Computed values

copper dialuminide (CuAl2) in I4/mcm, randomly placed S atoms on Al sites, 9% of Al sites, equivalent to 6.2 per 100 total lattice sites, no thermal vibrations, isotropic average by r²SCAN + Kubo-Greenwood on PBEsol geometries (remark: many defects may have changed form on relaxing) -> ρ_0 59.5 micro-ohm cm, concentration-normalised residual resistivity of the defects 9.6 μΩ cm per % of sites
OH-terminated α-cristobalite SiO2(101) with 4.9 single Si-OH groups per nm², band of the O-H stretch of weakly hydrogen-bonded OH bonded to Si (the lower in wavenumber of 2 such; 2 modes per cell) at the reacting site before the step O-H* + MoCl5 → O-MoCl4* + HCl, computational cell 1.6 nm² in area by GGA-PBEsol (remark: not checked against measurements; rough, from few k-points) -> in-plane IR intensity per cell (x + y) 1100 km/mol
the transition state for diffusion of O into the Ir(111) surface, the most weakly bound atom of an adsorbed layer of 15.5 O atoms/nm² (9 per cell), with the others left on the surface, between its most stable site up to 2.15 Å deep and that 2.15 to 4.3 Å deep by rev-vdW-DF2 (remark: the saddle leads to a state with a displaced host atom) -> O local-mode frequency, lower of two normal to the migration path, host frozen 655 cm-1, higher frequency of the two O modes orthogonal to the reaction coordinate in a rigid host 833 cm-1
DB_Si (Si2O back-bond configuration) with added Cl near the HfSiO4/Si(001) interface, 0.7 Å below the upper HfSiO4/Si(001) interface (interface 1), in the Si by r²SCAN (remark: one site in one model; shallow levels aren't counted; a lower structure may be missing) -> Fermi-level-independent charge state within the band gap of Si 0.00 e
C on O's site near the interface of amorphous Al2O3 on amorphous InGaZn4O7, 1.9 Å into the amorphous InGaZn4O7 from interface 1 by HSE (remark: one site in one model; a metastable level; the glass itself may hold the carrier; includes a wider rearrangement of the stack; this method missed its lab check) -> (+4/+3) charge transition level above the a-InGaZn4O7 VBM 2.41 eV, (+3/+2) charge transition level above the a-InGaZn4O7 VBM 2.11 eV, (+1/0) charge transition level above the a-InGaZn4O7 VBM 2.29 eV, (-1/-2) charge transition level above the a-InGaZn4O7 VBM 2.30 eV
amorphous gallium-zinc oxide (2:1 Ga:Zn), O atom (neighbours Ga at 1.90 Å (which has 5 O), Zn at 1.99 Å (4 O), Zn at 2.01 Å (4 O), Zn at 2.03 Å (4 O)), quenched structure 6, no defects, broadening of 1 eV, energy axis shifted so the ZnO peak matches experiment by LAK with a full core hole on r²SCAN geometries (remark: not checked against measurements; a learned potential made the glass) -> absolute height of the 1st of 3 peaks in the oxygen K-edge absorption spectrum 1.16 Mb, O K-edge XANES peak height (absolute cross section, 2nd of 3 peaks) 0.64 Mb, σ_peak (O K-edge XAS, peak 3 of 3) 0.57 Mb
outward hopping of atomic F at the Cu(100) facet, the most weakly bound atom of an adsorbed layer of 5.1 F atoms/nm² (3 per cell), with the others left on the surface, from its most stable site 2.15 to 4.3 Å deep to that on the surface by rev-vdW-DF2 (remark: not checked against measurements; metastable, as a structure with another adatom moved lies lower; a lower route may have been missed; a lower minimum on the inner side makes the barrier from there higher; the saddle leads to a state with another adatom moved) -> overall energy barrier without zero-point correction 0.23 eV, barrier zero-point correction ΔZPE -0.01 eV, frequency factor at 300 °C 4.2e+12 s⁻¹
Zn4SeS3 in P-43m, Ar_{i}, ordered alloy by DD-RSH-CAM (remark: the carriers may be the host's own; a lower state may be missing; this method missed its lab check) -> (2+/0) charge transition level above the VBM 1.36 eV, (2+/0) charge transition level below the CBM 2.35 eV
reaction Ti(N(CH3)2)2Cl2* → Ti(N(CH3)2)2Cl* + Cl* on Si-terminated C54-TiSi2(111) precovered with 17.6 Ti per nm², slab area 1.36 × 10⁻¹⁴ cm² per cell by r²SCAN+rVV10//rev-vdW-DF2 (remark: the same calculation in rev-vdW-DF2 missed its lab check on clean surfaces' barriers; the program warned about an electronic state; an adsorbed state may be short-lived; it may split as it lands) -> forward activation barrier from the adsorbed reactant 0.20 eV
elementary step Mo(NH2)(CO)5* → Mo(NH2)(CO)4* + CO* on the Mo/N termination of β-Mo2N(001) by rev-vdW-DF2 (remark: this method missed its lab check; only an estimate, as no saddle converged) -> forward activation barrier from the adsorbed reactant 0.08 eV
zinc-blende aluminium arsenide in F-43m, Zn_{Al}, charge state -1 by r²SCAN (remark: such values missed their lab check; one k-point can split like atoms by about 0.3 eV) -> mean initial-state As 3d binding energy shift of 4 atoms at 2.5 Å from the defect centre, relative to the pristine crystal -0.61 eV
monoclinic hafnium(IV) oxide, La_{Hf}–Cu_{i} pair, charge +1, spin 1/2, about C1 symmetry, nucleus: O with 1 Cu at 1.91 Å and 3 Hf at 2.13 to 2.20 Å, 1.91 Å from the atom with the most spin by r²SCAN on HSE06 geometries -> oxygen-17 quadrupole coupling constant (QCC) -3.42 MHz, local spin population from Voronoi analysis 0.109 electrons
clean (-111) face of ZrO2 in the monoclinic phase, F atom (bonded to C; one of 6 alike) of intact adsorbed octafluorocyclobutane, θ = 0.75 nm⁻² by r²SCAN ΔSCF on r²SCAN+rVV10 geometries (remark: its lab check passed, but had no case like this) -> F 1s core ionization energy (relative to the vacuum level of the surface with no adsorbate, calibrated using one experimental peak) 694.37 eV
Pt(PF3)3 + CH4 → PtH(CH3)(PF3)3 (gas phase, oxidative addition) by transition-state theory with Eckart tunneling on PW6B95-D3(BJ)//ωB97X-D3(BJ) (remark: the same calculation in ωB97M-V missed its lab check on rates; may be far slower at low pressure) -> decadic logarithm of the reaction rate constant in cm³ per molecule per second at 100 °C in the high-pressure limit -33.1, decadic logarithm of the reaction rate constant in cm³ per molecule per second at 200 °C in the high-pressure limit -28.8, decadic logarithm of the reaction rate constant in cm³ per molecule per second at 300 °C in the high-pressure limit -26.0, decadic logarithm of the reaction rate constant in cm³ per molecule per second at 400 °C in the high-pressure limit -24.0
dinickel silicide (Ni2Si) in Pnma, Ga_{Ni}, lowest-energy inequivalent site by r²SCAN -> QTAIM atomic charge q(Ga) 0.45 e, magnetic moment on the Ga atom 0 μB, Ω_rel 5.3 Å3, minimum Ga-Ni distance 2.42 Å, minimum Ga-Si distance 2.51 Å
SiC in F-43m, interstitial Li at the perfect screw dislocation, Burgers vector 1/2⟨110⟩, line along ⟨110⟩, core structure: glide set, reconstructed with a double period, one defect per 12.3 Å of line by r²SCAN (remark: this method missed its lab check in Si) -> defect–dislocation binding energy for q = +1, positive for attraction 0.74 eV
elementary step SiCl3OC(CH3)(CHC(CH3)(O))* → SiCl3* + acac* on Sc/Si-terminated ScSi(010), axis setting c < a < b, acac: acetylacetonate by rev-vdW-DF2 (remark: this method missed its lab check; a lower, chelated state may have been missed; the path may rise further; it probably has a faster way to split; only an estimate, as no saddle converged) -> forward activation barrier from the adsorbed reactant 0.05 eV
reaction Rh(CH2CHCHCH2)(Cp)* → Rh(CH2CHCCH2)(Cp)* + H* on Rh(211) precovered with 1.7 (Cp) per nm², slab area 1.78 × 10⁻¹⁴ cm² per cell by RPBE//rev-vdW-DF2 (remark: the layer rearranges into a higher form than its reference, and a lower one may exist; the search may have missed a lower arrangement of the layer; the reactant is unbound in this method, so this means little) -> forward activation barrier from the adsorbed reactant 1.02 eV
a single Ni adatom on Ru(0001) under 1.5% of biaxial tension by GGA-PBEsol (remark: not checked against measurements) -> adatom migration barrier for hopping in the most favorable direction 0.331 eV
beta-gallium sesquioxide, F_{O}–Li_{Ga} pair, charge +1, spin 1, on the Ga site with 4 O at a mean 1.84 Å and the O site with 3 Ga at a mean 1.91 Å, about Cs symmetry, nucleus: Ga with 4 O at 1.83 to 1.86 Å, 3.27 Å from the atom with the most spin by PBEsol on HSE06 geometries -> local spin population from Voronoi analysis -0.002 electrons
gaseous RhCl(CO)3, name: tricarbonylchlororhodium by G0W0@ωB97X-D3(BJ)//ωB97X-D3(BJ) (remark: not checked against measurements) -> E_B of occupied level 1 (numbered from the HOMO, degenerate levels grouped) 9.2 eV, E_B of occupied level 2 (numbered from the HOMO, degenerate levels grouped) 9.5 eV, E_B of occupied level 3 (numbered from the HOMO, degenerate levels grouped) 9.9 eV, E_B of occupied level 4 (numbered from the HOMO, degenerate levels grouped) 10.4 eV, E_B of occupied level 5 (numbered from the HOMO, degenerate levels grouped) 11.2 eV, E_B of occupied level 6 (numbered from the HOMO, degenerate levels grouped) 11.6 eV
one CO molecule on free-standing monolayer 1H-MoS2 with a hole of one ring (three Mo and three S columns), chemisorbed by r²SCAN+rVV10 (remark: one such state, which may not be the lowest) -> center-of-mass distance from the midplane of the sheet 0.05 Å, radial distance of the mass center from the surface normal through the defect center 0.97 Å, acute angle between the line from the molecule's O to its C and the sheet's normal 89 degrees, atoms-in-molecules (AIM) net charge of the molecule -0.32 e, shortest C(molecule)–Mo(sheet) distance 2.06 Å, intramolecular O-C bond length 1.157 Å
InGaZnO4 (amorphous, low density, 5.24 g/cm³), O atom (bonded to 2 Ga and 1 Zn; 2.52 Å from the defect) at an O vacancy with one H 4.2 Å away (charge -1; as H on metal; the missing O was bonded to 2 In and 1 Zn; the metals nearest to the vacant site are In at 1.6 Å, In at 1.8 Å, Zn at 2.2 Å, Zn at 2.6 Å and In at 3.4 Å) by r²SCAN (remark: such values missed their lab check; a learned potential made the glass; metals trap two of the electrons, and in HSE06 such forms are almost never as stable as charge +1) -> ¹⁷O NMR quadrupolar coupling parameter C_Q 4.87 MHz, η (EFG) 0.63
an As dangling bond (backed by two Ga and one As) near the interface of Al2O3 on As-terminated GaAs(001), 1.6 Å into the GaAs from interface 2, the lower As-terminated (001) face of GaAs against Al2O3, total charge 0, reaction: As• + NH3 → As-NH2 + H by HISS (remark: one path at one site in one model; the released atom ends up bonded, not free; an end point may not be fully relaxed; more than one step, with one saddle converged; the path dips below its start; the reactants have a lower arrangement; not checked against measurements) -> activation energy of the forward reaction 0.64 eV